r2SCAN run on ZrSi2 on BAs(001) finished: energy per unit interface area = 0.74 J/m2
r2SCAN run on ScSi/Si(111) interface, with segregated F finished: energy per unit interface area = -0.45 J/m2
r2SCAN run on Mo8P5/SiGe(100) interface finished: energy per unit interface area = 1.20 J/m2
r2SCAN run on NiAs2/c-BN(110) interface finished: energy per unit interface area = 3.85 J/m2
r2SCAN run on Rh2P on SiGe(001) finished: energy per unit interface area = 0.04 J/m2
r2SCAN run on YNi3/ZnO(0001) interface finished: energy per unit interface area = -3.23 J/m2
r2SCAN run on VB/diamond(100) interface finished: energy per unit interface area = 4.90 J/m2
r2SCAN run on MoPt2Si3/Ge(110) interface finished: energy per unit interface area = 0.77 J/m2
r2SCAN run on ScSi/CdS(10-10) interface finished: energy per unit interface area = -2.01 J/m2
r2SCAN run on LaPd5/β-Ga2O3(100) interface finished: energy per unit interface area = -0.38 J/m2
r2SCAN run on LaPd3/SiGe(110) interface finished: energy per unit interface area = -0.22 J/m2
r2SCAN run on TaB2/AlN(0001) interface finished: energy per unit interface area = 1.53 J/m2